We ran HSE06 ΔSCF on r²SCAN+rVV10 geometries on a surface Ge atom (bonded to H and 3 Ge; 1.6 Å below the adsorbate-free surface's top heavy atom) beside reacted SiH2Cl2 (split into Cl2H2OSi (with OH from the slab, with no bond to the surface) and H (on Ge)) on dimerized Ge(100) (2×1) fully covered by OH/H pairs, one per dimer, with the OH groups in line along one side of the row (coverage 0.78 per nm²) (remark: its lab check passed, but had no case like this; a 3p hole stands in for the 3d one; other products may be lower) and found that its core-level Ge 3d5/2 binding energy (from the vacuum level of the adsorbate-free surface, calibrated to one measured line) is 34.07 eV and its core-level Ge 3d5/2 binding-energy shift (relative to the substrate's own line) is 0.12 eV.